{"compound": "amorphous indium-zinc oxide (1:1 In:Zn)", "system": "Zn atom (bonded to 4 O; 3.90 Å from the defect) at interstitial H (charge -1; as a hydroxyl; nearest metals Zn at 2.7 Å, In at 2.7 Å, In at 2.8 Å, Zn at 2.8 Å and In at 3.0 Å)", "method": "r2SCAN meta-GGA", "remark": "such values missed their lab check; a learned potential made the glass; it may ionize in a larger cell; metals trap two of the electrons, and in HSE06 such forms are almost never as stable as charge +1; includes a lasting rearrangement of the glass", "⁶⁷Zn NQCC (C_Q) [MHz]": 23.9, "quadrupole asymmetry parameter η": 0.60}
{"compound": "3-atom Zn cluster on the bare AlN(10-10) surface", "system": "most stable structure located, not reacted with the substrate", "method": "DFT (PBEsol)", "remark": "the same calculation in r2SCAN+rVV10 missed its lab check; the flat form isn't level", "energy gain per atom on clustering of isolated adatoms (positive if clustering is favorable) [eV]": 0.05, "detachment energy of one atom to an isolated adatom [eV]": 0.16, "energy per metal atom referenced to the bulk phase of the metal [eV]": 0.56, "per-atom atomisation energy of the adsorbed cluster into gas-phase atoms, leaving the clean slab [eV]": 1.02}
{"compound": "Si2* → 2 Si* on Al/Ni-terminated NiAl(110)", "method": "rev-vdW-DF2", "remark": "this method missed its lab check; the saddle has no imaginary mode on a rigid slab", "activation energy (E_a) relative to the adsorbed reactant state [eV]": 0.28}
{"compound": "Ru(EtCp)2 adsorbed on bare RuAl(110)", "system": "coverage 1.00 per nm², reacted: split into RuC14H17 (on Al and Ru) and H (on Ru), 2 Ru-C and 1 C-H bonds opened", "method": "rev-vdW-DF2", "remark": "the same calculation in r2SCAN+rVV10 missed its lab check; other products may be lower", "energy change on reactive adsorption of the gas-phase molecule (negative if exothermic) [eV]": -2.01}
{"compound": "gas-phase EI fragmentation pathway GeF3(NH2) + e⁻ → [GeF3]⁺ + NH2 + 2e⁻", "method": "ωB97M-V//ωB97X-D3(BJ)", "remark": "not checked against measurements", "0 K thermochemical limit for the reaction [eV]": 13.94}
{"compound": "reaction Ti(CH3NCH2)(N(CH3)2)2(Cp)* → Ti(N(CH3)2)2(Cp)* + CH3NCH2* on N/Ti-terminated TiN(100)", "method": "r2SCAN+rVV10//rev-vdW-DF2", "remark": "this method puts whole depositions too far uphill", "ΔE_r (each adsorbed species calculated separately) [eV]": -0.07}
{"compound": "GaAs", "system": "F_As defect, minimum-energy configuration at every charge state", "method": "HSE06 hybrid DFT", "ΔE^f (q = +2, E_F = E_v, hydrostatic, ΔV/V_0 = -1.5%) [meV]": 62, "ΔE^f (q = +2, E_F = E_v, hydrostatic, ΔV/V_0 = +1.5%) [meV]": -66, "strain-induced change in formation energy of the defect in charge state +2 with the Fermi level at the valence band maximum, most favourable orientation, (001) biaxial strain of -2% [meV]": 143, "strain-induced change in formation energy of the defect in charge state +2 with the Fermi level at the valence band maximum, most favourable orientation, (001) biaxial strain of +2% [meV]": 108, "formation enthalpy change of the defect in charge state +2 with uniaxial loading along [110] to -1% strain, preferred orientation, Fermi energy at the valence-band edge [meV]": 76, "formation enthalpy change of the defect in charge state +2 with uniaxial loading along [110] to +1% strain, preferred orientation, Fermi energy at the valence-band edge [meV]": 16}
{"compound": "cubic Y2O3", "space_group": "Ia-3", "system": "V_O–V_O pair, minimum-energy configuration at every charge state", "method": "HSE06 hybrid DFT", "remark": "the supercell may bias an open shell's anisotropy; not checked against measurements", "ΔE^f (q = -1, E_F = E_v, hydrostatic, ΔV/V_0 = -1.5%) [meV]": 55, "ΔE^f (q = -1, E_F = E_v, hydrostatic, ΔV/V_0 = +1.5%) [meV]": -65, "strain-induced change in formation energy of the defect in charge state -1 with the Fermi level at the valence band maximum, most favourable orientation, (001) biaxial strain of -2% [meV]": 11, "strain-induced change in formation energy of the defect in charge state -1 with the Fermi level at the valence band maximum, most favourable orientation, (001) biaxial strain of +2% [meV]": -204, "formation enthalpy change of the defect in charge state -1 with uniaxial loading along [110] to -1% strain, preferred orientation, Fermi energy at the valence-band edge [meV]": -6, "formation enthalpy change of the defect in charge state -1 with uniaxial loading along [110] to +1% strain, preferred orientation, Fermi energy at the valence-band edge [meV]": -36}
{"compound": "aqueous cleavage of the Si-As bond of Si(OH)3-AsH2 (a cluster model of arsenic-doped silicon) by OH⁻", "system": "associative attack at 1 molar etchant, with 3 more water molecules included explicitly", "method": "ωB97M-V/SMD//B3LYP-D4", "remark": "this method missed its lab check", "electronic energy change on forming the reactant complex from the isolated reactants [kJ/mol]": -87.6, "electronic energy of the first saddle point (Si–O bond making with H transfer) relative to the separated-reactant asymptote [kJ/mol]": -38.1, "electronic energy of intermediate 1 (adduct) referenced to the infinitely separated reactants [kJ/mol]": -80.1, "relative electronic energy of TS2 (Si-As scission, separated reactants as zero) [kJ/mol]": -74.3, "INT2 electronic energy relative to infinitely separated reactants (bond broken, new substituent on the central atom) [kJ/mol]": -115.7, "ΔE(TS3, H transfer) relative to isolated reactants [kJ/mol]": -89.5}
{"compound": "AlHI2* dissociation to AlHI* + I* at the (111) surface of copper", "method": "harmonic transition-state theory on RPBE//rev-vdW-DF2", "remark": "an adsorbate has partly split", "common logarithm of the rate constant of the back reaction in s⁻¹ per site, at 300 °C and unit coverages": 11.8}
{"compound": "hydroxylated monoclinic ZrO2(-111), with 4.5 bridging OH per nm²", "system": "reaction O-H* + Ru(EtCp)2 → O-Ru(EtCp)* + EtCpH (Ru(EtCp)2 = bis(ethylcyclopentadienyl)ruthenium) at a full inhibitor layer of acetylacetone (enol) (bound by Hacac + OH* → C5H7O2* + H2O; 3.0 per nm²), less one molecule per cell,, 1.33 nm² cell, gas at 10 Pa", "method": "transition-state theory on HSE06-D3(BJ)//r2SCAN+rVV10", "remark": "not checked against measurements; no saddle was found; the products lie above the transition state; the reference layer relaxed to a lower form; with estimated vibrations", "log10(net TOF / s⁻¹) at 150 °C, without competing reactions": -17.2, "log10(net TOF / s⁻¹) at 250 °C, without competing reactions": -14.2, "log10(net TOF / s⁻¹) at 350 °C, without competing reactions": -12.2}
{"compound": "1T-HfS2", "space_group": "P-3m1", "system": "Sn_S defect", "method": "DD-RSH-CAM", "remark": "a further charge may be stable; a charge may not be stable", "lower end of the stable charge-state range [e]": -2}